Computed values

SevenNet-0 (machine-learned potential) gives HfGe2SiO8 (space group Pm) (+1.6% biaxial strain in the (001) plane) a strain energy per atom of 5.437 meV per atom and an average in-plane stress (tensile positive) of 5.436 GPa.

DFT-PBE predicts that W3Mo5N8 (space group Cm) (+1.5% uniaxial strain along [001], other dimensions held) has a mean nearest-neighbour distance of 2.170 Å, a shortest Mo–X distance (X in the first shell) of 2.150 Å and a longest Mo bond length in the first coordination shell of 2.292 Å.